Calculated properties

optB88-vdW//rev-vdW-DF2 gives Mo(NH)(PF3)2* dissociation to Mo(NH)(PF3)* + PF3* on β-Mo2N(001) (Mo/N termination) (remark: the same calculation in rev-vdW-DF2 missed its lab check; only an estimate, as no saddle converged) an activation barrier from the adsorbed reactant of 0.48 eV.

r2SCAN with semicore states gives an O atom (bonded to 2 In and 1 Ga at 1.81 to 2.13 Å) in amorphous In-Ga oxide (In:Ga = 3:1) (defect-free, quenched sample 7) (remark: such values missed their lab check; a learned potential made the glass) a quadrupole coupling C_Q of ¹⁷O of 4.96 MHz.

r2SCAN predicts that a free-standing 0.75 nm diameter [10-10] nanowire of Pt2Al3 (P-3m1) (20 atoms per repeat, as Al12Pt8) has a share of the bulk's bonds lost in the ideal cut (bonds of up to 3.09 Å) of 32 % and a share of undercoordinated atoms in the ideal cut of 90 %.

ωB97M-V/SMD//B3LYP-D4 gives the Si-O bond-breaking step in wet etching of low-k SiCOH (modeled by the Si(CH3)(OH)2-OSiH3 cluster) by aqueous HF2⁻ (+1 explicit H2O, [etchant] = 1 M, associative route) (remark: this method missed its lab check; with so few waters the separated reactants lie too high, so the etchant seems too reactive) a Gibbs energy of the reactant complex relative to the separated reactants (25 °C) of 8.5 kJ/mol, a Gibbs energy of the first transition state relative to the separated reactants (Si-F forms, 25 °C) of 52.6 kJ/mol, a Gibbs energy of the intermediate relative to the separated reactants (adduct, 25 °C) of 41.0 kJ/mol, a Gibbs energy of the second transition state relative to the separated reactants (Si-O breaks and H transfer, 25 °C) of 51.5 kJ/mol and a Gibbs energy of the product complex relative to the separated reactants (25 °C) of 6.1 kJ/mol.